Computed values

The (11$\bar{2}$0) surface plane of Ni$_2$PdCo (R3m, No. 160) (6.4 Å film) was studied in r²SCAN, where its electron work function equals 4.46 eV.
The (100) surface plane of Nb$_2$ZrN (P4/nmm, No. 129) (4.9 Å film) was studied in PBEsol, where its electron work function equals 3.51 eV.
Within r²SCAN, a (10$\bar{1}$1) slab of Ru$_5$Cr$_8$ (about 8 Å thick, with Mo for the outermost Cr) is found to have an electron work function of 4.34 eV.
Within optPBE-vdW, the (10$\bar{1}$0) surface plane of SnZnRh$_4$Sc$_2$ (R$\bar{3}$m, No. 166) (3.8 Å film) is found to have an electron work function of 4.07 eV.
Within PBEsol, the (11$\bar{2}$0) surface plane of AgCo (P3m1, No. 156) (6.7 Å film) is found to have an electron work function of 4.37 eV.
Within r²SCAN, the (100) surface of WFePt2 (I4/mmm) (5.7 Å film) is found to have an electron work function of 5.07 eV.
Within PBEsol, the (010) surface plane of Pb$_3$S$_2$Te (C2/c, No. 15) (6.5 Å film) is found to have an electron work function of 4.43 eV.
The (110) surface of CsCl-type LaAg (Pm-3m) (8.0 Å film) was studied in r²SCAN, where its electron work function equals 2.96 eV.